First-principles data

| Compound | Space group | System | Functional | Result |
|---|---|---|---|---|
| stannite-type Cu2ZnGeSe4 | - | -1% (001) biaxial strain | MACE-MPA-0 (machine-learned potential) | strain energy Es 0.927 meV/atom; mean biaxial stress (tension positive) -0.658 GPa |
| ZrS | P4/nmm, tetragonal | under biaxial strain of +2% in the (001) plane, other dimensions fixed | HSE03 | strain energy Es 12.53 meV/atom; mean biaxial stress (tension positive) 5.625 GPa |
| HfRuI6 | P-31m, trigonal | -1.5% (0001) biaxial strain | PET-MAD-S 1.6+D3(BJ) (machine-learned potential) | strain energy Es 1.694 meV/atom; mean biaxial stress (tension positive) -0.551 GPa |
| ZnSnP2 | P-4m2, tetragonal | under biaxial strain of +1.6% in the (001) plane, other dimensions fixed | GGA-PBEsol | strain energy Es 5.504 meV/atom; mean biaxial stress (tension positive) 2.494 GPa |
| 4H-ZnS | - | +1% [0001] uniaxial strain | GGA-PBEsol | strain energy Es 0.512 meV/atom; uniaxial stress (tension positive) 1.242 GPa |
| B3PAsSb | P3m1, trigonal | +1.6% [0001] uniaxial strain | GGA-PBEsol | strain energy Es 3.525 meV/atom; uniaxial stress (tension positive) 4.912 GPa |
| post-perovskite CaSnO3 | - | -1% [100] uniaxial strain | r2SCAN+D3(BJ)-ATM | strain energy Es 1.342 meV/atom; uniaxial stress (tension positive) -3.577 GPa |
| Rb2K2BeAsP | R3m, rhombohedral | -2% [11-20] uniaxial strain | GGA-PBEsol | strain energy Es 1.084 meV/atom; uniaxial stress (tension positive) -0.509 GPa |
| cubic CaF2 | - | +1.12% [001]/[110] shear strain | PET-OMAD-S (machine-learned potential) | strain energy Es 0.177 meV/atom; shear stress τ 0.384 GPa |
| Mg2PbSiSb4 | I-4, tetragonal | +0.8% (001) biaxial strain | optB88-vdW | strain energy Es 0.577 meV/atom; mean biaxial stress (tension positive) 0.344 GPa |
| Zn2Si | Fm-3m | +1% biaxial strain in the (001) plane | PET-MAD-S 1.6 (machine-learned potential) | strain energy Es 0.752 meV/atom; mean biaxial stress (tension positive) 0.758 GPa |
| BaSr5Si2O10 | Fmm2, orthorhombic | under biaxial strain of -3.6% in the (001) plane, other dimensions fixed | r2SCAN meta-GGA | strain energy Es 28.88 meV/atom; mean biaxial stress (tension positive) -9.604 GPa |
| Ga3AlPAs3 | Pmm2, orthorhombic | -1.5% (001) biaxial strain | optB86b-vdW | strain energy Es 3.728 meV/atom; mean biaxial stress (tension positive) -1.800 GPa |
| La4O4TeS | Cmmm | +1.6% biaxial strain in the (100) plane | GGA-PBEsol | strain energy Es 4.669 meV/atom; mean biaxial stress (tension positive) 2.231 GPa |
| CaWO4 | I4_1/a, tetragonal | -0.75% (001) biaxial strain | r2SCAN meta-GGA | strain energy Es 0.868 meV/atom; mean biaxial stress (tension positive) -1.448 GPa |
| Ag3Sb | Pmmn, orthorhombic | under biaxial strain of +2.25% in the (010) plane, other dimensions fixed | PET-OMat-S (machine-learned potential) | strain energy Es 8.865 meV/atom; mean biaxial stress (tension positive) 2.986 GPa |
| ordered Mg0.5Zn0.5S | P3m1, trigonal | uniaxially strained by +3% along [1-100], zero transverse strain | vdW-DF-cx | strain energy Es 5.627 meV/atom; uniaxial stress (tension positive) 2.716 GPa |
| NaCl-type GaN | - | +4.5% (110) biaxial strain | r2SCAN+D4 | strain energy Es 62.41 meV/atom; mean biaxial stress (tension positive) 22.20 GPa |
| β-cristobalite SiO2 | I-42d, tetragonal | +3% (100) biaxial strain | OFR2 | strain energy Es 7.668 meV/atom; mean biaxial stress (tension positive) 3.017 GPa |
| VFe4AlSi2 | R-3m, rhombohedral | under biaxial strain of -2.25% in the (10-10) plane, other dimensions fixed | r2SCAN meta-GGA | strain energy Es 23.05 meV/atom; mean biaxial stress (tension positive) -16.28 GPa |
| SrRu2O6 | P-31m | -0.8% biaxial strain in the (10-10) plane | GGA-PBEsol | strain energy Es 0.641 meV/atom; mean biaxial stress (tension positive) -0.949 GPa |
| GaAl2P2Sb | I-4m2 | +2% biaxial strain in the (001) plane | GGA-PBEsol | strain energy Es 5.943 meV/atom; mean biaxial stress (tension positive) 2.055 GPa |
| RbAlPH | P63mc | -1.5% biaxial strain in the (0001) plane | DFT-LDA | strain energy Es 3.684 meV/atom; mean biaxial stress (tension positive) -1.776 GPa |
| RbKAlF5 | Pmmm | +1.5% shear strain between [010] and [100] | r2SCAN meta-GGA | strain energy Es 0.181 meV/atom; shear stress τ 0.227 GPa |